First-principles data

With LAK, we obtain for GeIrTi (space group Pnma, no. 62) (remark: doubtful: it includes the strain energy of another functional's geometry) a ΔEf of -0.77 eV per atom.
Calculations on Cu12In3Sn (space group P4/mmm, no. 123) with PBEsol yield a ΔEf of 0.02 eV per atom.
Calculations on AuLa2LiO2Te2 (space group P-4m2, no. 115) with MACE-MPA-0+D3(BJ) (machine-learned potential) yield a ΔEf of -2.19 eV per atom.
Calculations on InTiZn (space group P63/mmc, no. 194) with r2SCAN yield a ΔEf of -0.17 eV per atom.
Calculations on Ge2InO7Sc (space group C2/m, no. 12) (C2 atomic arrangement with 67% mixed pairs) with r2SCAN yield a ΔEf of -2.33 eV per atom.
With vdW-DF-cx, we obtain for AuIn2Pt11Sc2 (space group I4/mmm, no. 139) (remark: doubtful: it includes the strain energy of another functional's geometry) a ΔEf of -0.70 eV per atom.
With r2SCAN, we obtain for Al3NiPtZnZr3 (space group P-6, no. 174) a ΔEf of -0.80 eV per atom.
Calculations on Al4Co3Ni (space group P3m1, no. 156) with HSE06 (remark: doubtful: it includes the strain energy of another functional's geometry) yield a ΔEf of -0.11 eV per atom.
Calculations on rocksaline MgMoN2 with r2SCAN yield a ΔEf of -1.12 eV per atom.
Calculations on Ag2LiNbSe4 (space group P-42m, no. 111) with HSE06 yield a ΔEf of -0.77 eV per atom.
Calculations on Au2InSn (space group P4/mmm, no. 123) with LDA yield a ΔEf of -0.06 eV per atom.
With MS2, we obtain for cubic double perovskite AlO6SbSr2 (remark: doubtful: it includes the strain energy of another functional's geometry) a ΔEf of -2.63 eV per atom.
Calculations on Ni7Pt (space group Cmmm, no. 65) with r2SCAN (remark: doubtful: it includes the strain energy of another functional's geometry) yield a ΔEf of -0.04 eV per atom.
Measurements on I2Zr (phase not stated) find a formation enthalpy of -0.895 eV/atom (298 K). With RPA@r2SCAN, we obtain for I2Zr (space group P-3m1, no. 164) a ΔEf of -1.05 eV per atom.
Calculations on Zr5Si2C3 (space group R-3m) with r2SCAN yield a ΔEf of -0.93 eV per atom.
With LDA, we obtain for C36H30Se6 (space group P-1, no. 2) (remark: doubtful: it includes the strain energy of another functional's geometry) a ΔEf of 0.09 eV per atom.